First-principles data

Ti_V in calcium metavanadate (C2/m) (1/6 substitution) was studied in DFT-r2SCAN, where its total spin magnetic moment of the cell equals 0.999 μB and its maximum local spin moment equals 0.469 μB. Within DFT (LDA), S_Bi in hexagonal potassium bismuthide (P6_3/mmc) (1/6 substitution) (remark: doubtful) is found to have a total spin magnetic moment of the cell of 0.002 μB and a maximum local spin moment of 0.000 μB. Ga_V in trirutile WV2O6 (1/8 substitution) was studied in HSE03, where its total spin magnetic moment of the cell equals 14 μB and its maximum local spin moment equals 1.624 μB. Al_Cu in RaCuB2O5 (C2) (12.5% Al substitution) was studied in DD-r²SCANH, where its total spin magnetic moment of the cell equals 6 μB and its maximum local spin moment equals 0.797 μB. Within DFT-PBEsol, neutral Sr_i in Sr2Zn2Sb2O (P6_3/mmc) (supercell of 42 atoms) (remark: doubtful) is found to have a total spin magnetic moment of the cell of 0.261 μB and a maximum local spin moment of 0.007 μB. A neutral Pb vacancy (site 3 of 3) in Pb4SeTe3 (Pmmm) (32-atom cell) was studied in RS-DDH (remark: doubtful), where its total spin magnetic moment of the cell equals 2 μB. Ru_Sc (site 2 of 2) in scandium(III) sulfide (Fddd) (1/16 substitution) was studied in r²SCAN+D3(BJ)-ATM, where its total spin magnetic moment of the cell equals 1 μB and its maximum local spin moment equals 0.731 μB. Within mTASK, Co_Al in silver aluminate (Pna2_1) (1/8 substitution) is found to have a total spin magnetic moment of the cell of 3.99 μB and a maximum local spin moment of 3.080 μB. B_C in HgCoC4N4Se4 (I-4) (12.5% B substitution) was studied in DFT-r2SCAN, where its total spin magnetic moment of the cell equals 7 μB and its maximum local spin moment equals 2.624 μB. Within DFT-PBEsol, Br_O (3-fold site) in zinc tungstate (P2/c) (1/16 substitution) is found to have a total spin magnetic moment of the cell of 1 μB and a maximum local spin moment of 0.245 μB. Zn_Bi in Bi2Al4O9 (Pbam) (1/4 substitution) was studied in DFT-r2SCAN, where its total spin magnetic moment of the cell equals 1 μB and its maximum local spin moment equals 0.165 μB. S_P in Rb2K2HgP2 (R-3m) (1/8 substitution) was studied in r²SCAN+D3(BJ) (remark: doubtful), where its total spin magnetic moment of the cell equals 0.250 μB and its maximum local spin moment equals 0.004 μB.